Computed values

When Sc$_4$ZnPb (P$\bar{6}$m2) is calculated with SevenNet-0 (machine-learned potential), the C11 is 63.56 GPa, the C12 is 81.54 GPa, the C13 is 40.61 GPa, the C33 is 97.26 GPa and the C44 is 8.44 GPa.
When Sc2AgAl (F-43m) is calculated with PET-MAD-S 1.6 (machine-learned potential), the C11 is 63.24 GPa, the C12 is 85.85 GPa and the C44 is 12.10 GPa.
When TiAu (Pm$\bar{3}$m) (on the lattice of TiZn) is calculated with DFT-PBE (remark: doubtful), the C11 is 212.7 GPa.
When Li2O (Pn-3m) is calculated with DFT-PBEsol (remark: doubtful: the cell is unstable against strain in DFT), the C11 is 46.93 GPa, the C12 is 56.12 GPa and the C44 is 32.35 GPa.
We ran PET-MAD-S 1.6 (machine-learned potential) on ZrSi$_5$N$_8$ (I$\bar{4}$) (remark: doubtful: the cell is unstable against strain in DFT) and found that its C11 is 259.2 GPa, its C12 is 303.7 GPa, its C13 is 189.9 GPa, its C33 is 273.7 GPa and its C44 is 127.1 GPa.
We ran PET-OMat-S (machine-learned potential) on SnZnSe$_2$ (P3m1) and found that its C11 is 56.15 GPa, its C12 is 23.01 GPa, its C13 is 11.81 GPa, its C33 is 21.91 GPa and its C44 is -19.37 GPa.
We ran SevenNet-0 (machine-learned potential) on Pt$_2$ReGa (Fm$\bar{3}$m) (on the lattice of Pt2MnGa) and found that its C11 is 181.0 GPa, its C12 is 279.1 GPa and its C44 is -133.8 GPa.
When InB2N2P (P3m1) is calculated with MACE-MPA-0 (machine-learned potential), the C11 is -113.5 GPa, the C12 is 484.8 GPa, the C13 is 63.94 GPa, the C33 is 304.9 GPa and the C44 is 30.15 GPa.
We ran MACE-MPA-0 (machine-learned potential) on Pb$_3$HgSe$_4$ (R$\bar{3}$m) and found that its C11 is 20.12 GPa, its C12 is 84.04 GPa, its C13 is 37.16 GPa, its C33 is 66.10 GPa and its C44 is -50.21 GPa.
When Co2Mn (I4/mcm) is calculated with PET-OMat-S (machine-learned potential), the C11 is 187.2 GPa, the C12 is 192.5 GPa, the C13 is 154.8 GPa, the C33 is 312.4 GPa and the C44 is 66.91 GPa.
When Mg$_3$As$_2$ (P$\bar{3}$m1) (on the lattice of Mg3Sb2) is calculated with SevenNet-0 (machine-learned potential), the C11 is 32.97 GPa, the C12 is 17.25 GPa, the C13 is 4.81 GPa, the C33 is 36.02 GPa and the C44 is -0.37 GPa.
When Cu$_2$AgSn (Fm$\bar{3}$m) is calculated with SevenNet-l3i5 (machine-learned potential), the C11 is 91.66 GPa, the C12 is 104.9 GPa and the C44 is 24.66 GPa.
When Mg$_3$PbF$_8$ (Pm$\bar{3}$m) is calculated with PBEsol+D3 (remark: doubtful: the cell is unstable against strain in DFT), the C11 is 213.2 GPa, the C12 is 59.26 GPa and the C44 is -6.09 GPa.
When Mo$_6$NiSe$_8$ (R$\bar{3}$) is calculated with MACE-MPA-0 (machine-learned potential), the C11 is 46.69 GPa, the C12 is 16.61 GPa, the C13 is 34.27 GPa, the C33 is 144.2 GPa and the C44 is 25.56 GPa.
When LiPbGe (P6$_3$/mmc) is calculated with DFT (LDA) (remark: doubtful: the cell is unstable against strain in DFT), the C11 is 60.48 GPa, the C12 is 83.39 GPa, the C13 is 10.76 GPa, the C33 is 96.59 GPa and the C44 is 8.22 GPa.
When GaBSF$_4$ (F$\bar{4}$3m) is calculated with SevenNet-0 (machine-learned potential), the C11 is 40.07 GPa, the C12 is 20.20 GPa and the C44 is -16.48 GPa.
We ran DFT-PBEsol on LiMg (P4/mmm) (remark: doubtful: the k-mesh, or the interpolation on it, may be too coarse) and found that its C11 is 39.42 GPa, its C12 is 18.92 GPa, its C13 is 22.08 GPa and its C33 is 31.35 GPa.
When Cs$_2$Zn$_3$N$_2$Te (P6/mmm) is calculated with MACE-MPA-0+D3(BJ) (machine-learned potential), the C11 is 65.67 GPa, the C12 is 55.23 GPa, the C13 is 0.88 GPa, the C33 is 48.68 GPa and the C44 is -6.71 GPa.
When Li$_2$BC$_2$ (I4/mmm) is calculated with PET-OMAD-S (machine-learned potential), the C11 is 26.58 GPa, the C12 is 111.5 GPa, the C13 is 18.83 GPa, the C33 is 262.6 GPa and the C44 is 6.57 GPa.
We ran DFT-PBEsol on NaBrF$_2$ (R$\bar{3}$m) (remark: doubtful: the cell is unstable against strain in DFT) and found that its C11 is -59.57 GPa, its C12 is 83.12 GPa, its C13 is 17.50 GPa, its C33 is 143.9 GPa and its C44 is -94.13 GPa.
When Cu (I4/mmm) is calculated with DFT-PBE (remark: doubtful: the cell is unstable against strain in DFT), the C11 is 122.8 GPa, the C12 is 151.6 GPa, the C13 is 131.1 GPa, the C33 is 165.8 GPa and the C44 is 86.13 GPa.
We ran PET-MAD-S 1.6 (machine-learned potential) on MgGeSi$_2$N$_4$ (I$\bar{4}$) and found that its C11 is 239.8 GPa, its C12 is 62.09 GPa, its C13 is 130.3 GPa, its C33 is 172.6 GPa and its C44 is -3953 GPa.
When MoCo$_2$Al (P4/mmm) (on the lattice of TiCo2Al) is calculated with SevenNet-l3i5 (machine-learned potential), the C11 is 306.3 GPa, the C12 is 161.0 GPa, the C13 is 240.6 GPa, the C33 is 239.5 GPa and the C44 is 91.42 GPa.
When Ag3Co3Sn2 (R3m) is calculated with SevenNet-l3i5 (machine-learned potential), the C11 is 197.4 GPa, the C12 is 113.3 GPa, the C13 is 90.52 GPa, the C33 is 180.4 GPa and the C44 is 14.09 GPa.
When Bi2O2Se (I4/mmm) is calculated with CHGNet 0.3.0 (machine-learned potential), the C11 is 110.2 GPa, the C12 is 79.61 GPa, the C13 is 51.20 GPa, the C33 is 88.91 GPa and the C44 is -15.97 GPa.
When Cu$_2$PbSiSe$_4$ (I$\bar{4}$) is calculated with PET-OMat-S+D3(BJ) (machine-learned potential), the C11 is 63.04 GPa, the C12 is 45.22 GPa, the C13 is 48.62 GPa, the C33 is 72.55 GPa and the C44 is -42.01 GPa.
When ScBN2 (P3m1) is calculated with DFT-PBE (remark: doubtful: the cell is unstable against strain in DFT), the C11 is -15630 GPa, the C12 is 15920 GPa, the C13 is 140.0 GPa, the C33 is 392.6 GPa and the C44 is -1543 GPa.
When HfW2N3 (P-3m1) is calculated with PET-MAD-S 1.6 (machine-learned potential), the C11 is 317.3 GPa, the C12 is 276.5 GPa, the C13 is 132.1 GPa, the C33 is 226.7 GPa and the C44 is 135.6 GPa.
When fcc Cr is calculated with r2SCAN+rVV10 (remark: doubtful: the cell is unstable against strain in DFT), the C11 is -26.93 GPa, the C12 is 417.2 GPa and the C44 is -166.3 GPa.
When HfZrGeSnO8 (I-4) is calculated with SevenNet-0+D3(BJ) (machine-learned potential) (remark: doubtful: the cell is unstable against strain in DFT), the C11 is 173.0 GPa, the C12 is 359.9 GPa, the C13 is 126.6 GPa, the C33 is 306.1 GPa and the C44 is 17.71 GPa.
We ran DFT-r2SCAN on cubic Ag$_2$O and found that its C11 is 83.67 GPa, its C12 is 82.36 GPa and its C44 is -0.89 GPa.
We ran MACE-MPA-0+D3(BJ) (machine-learned potential) on ScInAl$_2$N$_4$ (P3m1) and found that its C11 is 263.0 GPa, its C12 is 119.4 GPa, its C13 is 110.8 GPa, its C33 is 279.8 GPa and its C44 is -29.47 GPa.